Computed values

| Crystal | Space group | System | Method | Remark | Surface energy [J/m2] |
|---|---|---|---|---|---|
| CoMoAs<sub>2</sub>(10-10) surface | #194 | 11.8 Å thick | r2SCAN+rVV10 | doubtful: it includes the strain energy of another functional's geometry | 1.99 |
| MoCr<sub>8</sub>(101) surface | #139 | 5.4 Å thick | PBEsol | - | 3.78 |
| Ti<sub>4</sub>Ru<sub>5</sub>Al(101) surface | #123 | 6.0 Å thick | r2SCAN | - | 3.05 |
| Mn<sub>2</sub>FeGe(110) surface | #216 | 4.0 Å thick | LDA+SOC | doubtful: it includes the strain energy of another functional's geometry | 2.98 |
| Hf2RuPdBi2 | I-42d | (010) surface, 6.8 Å film | HSE06 | doubtful: it includes the strain energy of another functional's geometry | 1.43 |
| Sc<sub>4</sub>In<sub>2</sub>O(001) surface | #139 | 7.5 Å thick | r2SCAN+D3(BJ)-ATM | - | 0.91 |
| Nb<sub>2</sub>Rh(101) surface | #140 | 6.0 Å thick | HISS | doubtful: it includes the strain energy of another functional's geometry | 2.64 |
| AuAgBiSe<sub>3</sub>(010) surface | #11 | 8.2 Å thick | vdW-DF | doubtful: it includes the strain energy of another functional's geometry | 0.19 |
| GaTaO<sub>4</sub> (gallium orthotantalate) | #33 | (100) slab, 8.4 Å thick | TM | doubtful: it includes the strain energy of another functional's geometry | 1.24 |
| SrIr<sub>4</sub>In<sub>6</sub>(001) surface | #121 | 10.0 Å thick | MS0 | doubtful: it includes the strain energy of another functional's geometry | 1.45 |
| PdCu2Sn2 | P-6m2 | (11-20) surface, 6.6 Å film | SOGGA | doubtful: it includes the strain energy of another functional's geometry | 0.95 |
| Zr3S | I-4 | (100) surface, 10.7 Å film | r2SCAN | - | 1.74 |